DFT results

orthorhombic K2NaScBi2 in Ibam, orthorhombic; r2SCAN+rVV10; density of states effective mass for electrons: 2.3 m₀; effective density of states in the conduction band at 300 K: 8.6e+19 per cm³; E_CB2 − E_CB1: 0.01 eV; hole eff. mass: 1.1 m₀; density-of-states mass md* for holes: 2.1 m₀; VB effective density of states at 300 K: 7.7e+19 per cm³
cubic Cu6TaNbSe8 in F-43m, cubic; r2SCAN; density of states effective mass for electrons: 2.7 m₀; effective density of states in the conduction band at 300 K: 1.1e+20 per cm³; E_CB2 − E_CB1: 0.29 eV; hole eff. mass: 0.82 m₀; density-of-states mass md* for holes: 1.9 m₀; VB effective density of states at 300 K: 6.4e+19 per cm³
trigonal ordered MgTe0.2Se0.8 in P3m1, trigonal; r2SCAN+rVV10; density of states effective mass for electrons: 0.24 m₀; effective density of states in the conduction band at 300 K: 3e+18 per cm³; E_CB2 − E_CB1: 0.18 eV; hole eff. mass: 1.0 m₀; density-of-states mass md* for holes: 1.4 m₀; VB effective density of states at 300 K: 4.3e+19 per cm³
K3Cd2PdF9 in P-3m1; r2SCAN; density of states effective mass for electrons: 3.0 m₀; effective density of states in the conduction band at 300 K: 1.3e+20 per cm³; separation between the lowest conduction band and the next one of the same spin: 0.15 eV; hole eff. mass: 3.1 m₀; density-of-states mass md* for holes: 7.6 m₀; VB effective density of states at 300 K: 5.2e+20 per cm³